Calculated properties

Q: What does HSE06+D3(BJ)//r2SCAN+rVV10 give for W2 cluster on H-terminated Si(111) (one H per top Si atom) (best structure found, including reacted configurations) (remark: the same calculation in r2SCAN+rVV10 missed its lab check; it reacts with the surface, and a lower structure may well be missing)?
A: The binding energy per atom relative to isolated adatoms (positive = bound) is 0.13 eV and the average binding energy per atom of the supported cluster, free-atom reference (positive = bound) is 4.74 eV.